Q: What does rMS-RPBEl give for VSiC2 (No. 156)?
A: The DOS near EF (about ±0.4 eV) is 0.329 states/eV per atom.